Calculated properties

T2-MgAl2C2; PBE; effective mass of electrons 0.36 m₀
orthorhombic KVSO6 (space group #19); LDA (remark: doubtful: the cell may not be fully relaxed); effective mass of electrons 1.79 m₀
triclinic Ga8SnGeO16 (space group #2); SCAN; effective mass of electrons 0.27 m₀
ice VIII (H2O) (space group I41/amd); PBE+D3(BJ); effective mass of electrons 0.45 m₀
Ga4TeSeS2 (space group P3m1); LDA; effective mass of electrons 0.13 m₀
Ca3HfTi2O9 (space group P-3m1); PBEsol; effective mass of electrons 0.61 m₀
cubic tungsten dinitride (space group #227), +4.5% uniaxial strain along [001], other dimensions held; PBE; effective mass of electrons 0.14 m₀
tetragonal Sr2CaMoO6 (space group #87); PBE; effective mass of electrons 0.99 m₀